Simulation summary

formula; symmetry; case; experimental value; functional; remark; calculated bandgap [eV]
MnTiO4 (001); P2/c, #13; 9.7 Å thin film; -; HSE06; not the ground state; 2.5
IrNb (001); Pmma, #51; 4.8 Å thin film; bulk IrNb (phase not stated): band gap = 0 eV (a metal, no gap); PBEsol; -; 0.0
Ga2Ir; P-62m, #189; -; -; HSE06; -; 0.0
MoHfSi4; P4/mmm, #123; -; -; WC; -; 0.0
SnCd2Ag2Au4; C2/m, #12; -; -; PBEsol; -; 0.0
NiCoSi2 (010); Pmc21, #26; 17.3 Å thin film; -; r2SCAN; -; 0.0
PdZrHfS6; P1, #1; -; -; HSE06; -; 1.3
InAgMg2Ba; Fmm2, #42; -; -; PBEsol; -; 0.0
Bi6O8ICl; I4/mmm, #139; -; -; mBJ; doubtful: the cells may differ in a second way, such as a distortion that only some of them made, so their differences needn't come from the stated change; 2.1
RhCr2N (11-20); R3m, #160; 4.0 Å thin film; -; PBEsol; -; 0.0
CaBa5; P4/mmm, #123; -; -; PBEsol; -; 0.0
LiCaGaF6; P312; (11-20) surface, 5.1 Å film; -; PBEsol; -; 5.3